Simulation summary

- LiSc$_{3}$S$_{4}$ (space group R$\bar{3}$m, no. 166): r²SCAN+rVV10, from the optical spectrum plasma frequency of the Drude term 3.39 eV
- TlBiO$_{3}$ (space group R3c, no. 161): DFT-HSE06 atomic volume 15.7 Å^3/atom
- Mn$_{2}$Ga$_{3}$CrO$_{8}$ (space group R$\bar{3}$m, no. 166): r²SCAN+U ρ 5.47 g cm⁻³, energy relative to competing phases 1 meV atom⁻¹
- ScMg$_{2}$AlB$_{8}$ (space group P6/mmm, no. 191), spin-orbit: if heavy: DFT-r2SCAN minimum over directions of the phonon-limited resistivity ρ at 300 K (r2SCAN, with SOC correction if any) 6.67 uOhm cm, resistivity along the most resistive direction divided by that along the least resistive (r²SCAN, any spin-orbit correction included) 3.49, phonon-limited resistivity at 77 K from the Ziman formula (r2SCAN, including any spin-orbit correction) 0.24 uOhm cm, (1/ρ)(dρ/dT) of the phonon-limited resistivity at 300 K in r2SCAN with any SOC correction 0.580 % per K, τ$_{Drude}$ (300 K, r2SCAN, SOC-corrected where applicable) 24.0 fs, r²SCAN intraband plasma frequency with spin-orbit coupling correction, if any 4.83 eV